{"compound": "amorphous InGaZnO4 of low density (5.24 g/cm³)", "system": "H atom (neighbours In at 1.78 Å (which has 4 O), Zn at 1.88 Å (4 O); nearest O at 2.44 and 2.65 Å) at an O vacancy holding one H (charge 0; as H on metal; the missing O was bonded to 2 In and 2 Zn; nearest metals In at 2.0 Å, Zn at 2.2 Å, Zn at 2.2 Å, In at 2.2 Å and Ga at 2.7 Å)", "method": "HSE06 on r2SCAN geometries", "remark": "not checked against measurements; a learned potential made the glass; it may ionize in a larger cell; this form is never the stable one in HSE06", "¹H isotropic hyperfine coupling constant [MHz]": 18.9, "weakest principal hyperfine coupling to the hydrogen-1 nucleus [MHz]": 15.5, "intermediate-magnitude principal value of the ¹H hyperfine tensor [MHz]": 16.3, "largest-magnitude eigenvalue of the ¹H hyperfine matrix [MHz]": 25.1}